First-principles data

Calculations on an O atom (of a hydroxyl; neighbours In at 2.13 Å (which has 5 O), In at 2.19 Å (6 O); H at 0.979 Å; 0.98 Å from the defect) at interstitial H (charge +1; as a hydroxyl; nearest metals Zn at 2.3 Å, In at 2.5 Å, In at 2.6 Å, Ga at 2.8 Å and Zn at 3.0 Å) in amorphous InGaZnO4 with r2SCAN (remark: not checked against measurements; a learned potential made the glass; without the cell's charged background, about 0.2 eV higher per unit of positive charge; with the core hole its sign may differ) yield a ΔE<sub>B</sub>(O 1s, initial state) with respect to the pristine-film O average of 0.34 eV and an initial-state contribution to the O 1s binding energy shift, referenced to the same atom with no defect present of 0.83 eV.